At the r2SCAN level, the (111) surface plane of WN (Pm-3m, #221) (outermost layer half a layer of N, subsurface W) shows a work function of 5.13 eV. Measurements on WN (phase not stated) find a work function of 5 eV. At the r2SCAN level, the (011) surface plane of CeYbS3 (Cmcm, #63) (outermost layer S, subsurface S, S and Ce2Yb2) shows a work function of 5.61 eV. According to r2SCAN, the (111) surface plane of Zr6Ru7Al16 (Fm-3m, #225) (outermost layer 3 Al, subsurface Ru4Al2) has a work function of 4.39 eV. At the r2SCAN level, the (10-10) surface plane of δ1-MoN (outermost layer N, subsurface Mo) shows a work function of 5.30 eV. Experimentally, MoN (phase not stated) has a work function of 5.33 eV (capacitor top electrode material). At the r2SCAN+rVV10 level, the (101) surface of Cd2SnSiAs4 (I-4) (ending in Cd over As and Sn) shows a work function of 4.84 eV. At the r2SCAN level, the (001) surface plane of La3Co2B2N3 (I4/mmm, #139) (outermost layer N, subsurface La) shows a work function of 2.03 eV. At the r2SCAN level, the (101) surface of SrCu2Ge2 (I4/mmm) (ending in Cu over Ge) shows a work function of 4.86 eV. At the r2SCAN level, the (11-20) surface plane of Zr6PdBi2 (P-62m, #189) (outermost layer Zr, subsurface 2 Zr) shows a work function of 3.77 eV. At the r2SCAN+rVV10 level, the (0001) surface of CaAgBi (P63mc) (ending in half a plane of Ca over Ag) shows a work function of 2.18 eV. According to r2SCAN, the (11-20) surface plane of ErPdTl (P-62m, #189) (outermost layer 2 Pd (out of 3 Pd), subsurface Er) has a work function of 4.03 eV. According to r2SCAN, the (001) surface plane of La3Ga2Sn3 (Cmcm, #63) (outermost layer Ga, subsurface 2 La) has a work function of 3.26 eV. At the r2SCAN level, the (110) surface plane of Cu3Si (Pm-3m, #221) (outermost layer half a layer of CuSi, subsurface 2 Cu) shows a work function of 4.79 eV. At the r2SCAN level, the (001) surface plane of BaHf2F11 (Ibam, #72) (outermost layer half a layer of F, subsurface Ba) (remark: The work function lies outside the usual range, so it may be wrong) shows a work function of 8.19 eV. According to r2SCAN, the (103) surface plane of BaCoRhGe2 (I-4m2, #119) (outermost layer Co, subsurface Ge) has a work function of 3.68 eV. At the r2SCAN level, the (101) surface plane of V4Zn5 (I4/mmm, #139) (outermost layer half a layer of V2Zn, subsurface VZn2) shows a work function of 3.87 eV. At the r2SCAN level, the (10-11) surface plane of NiAs-type CoSe (outermost layer half a layer of Co, subsurface Se) shows a work function of 5.28 eV. At the r2SCAN level, the (111) surface plane of MnCo (Pm-3m, #221) (outermost layer Mn, subsurface Co) shows a work function of 3.70 eV. According to r2SCAN, the (110) surface plane of Mn5Si (Cmmm, #65) (outermost layer Mn, subsurface Mn, Mn and Si) has a work function of 3.82 eV. According to r2SCAN, the (110) surface plane of Zr4NbGa3 (I4/mcm, #140) (outermost layer 2 Zr, subsurface Ga) has a work function of 3.46 eV. At the r2SCAN level, the (103) surface plane of LaMnCoGe2 (I-4m2, #119) (outermost layer half a layer of Mn, subsurface Co) shows a work function of 3.51 eV. At the r2SCAN+rVV10 level, the (0001) surface plane of Sr8AuN4 (R-3m, #166) (outermost layer 4 Sr, subsurface 4 N) shows a work function of 3.35 eV. According to r2SCAN, the (10-11) surface of Y2Mg17 (R-3m) (ending in half a plane of Mg over 2 Mg, Y, 2 Mg, Mg and Mg) has a work function of 3.65 eV. At the r2SCAN level, the (0001) surface plane of SrCu2Ga (R-3m, #166) (outermost layer Cu, subsurface Ga) shows a work function of 4.62 eV. According to r2SCAN, the (10-10) surface plane of MnBe2 (P63/mmc, #194) (outermost layer half a layer of Mn2Be, subsurface 2 Be) has a work function of 4.63 eV.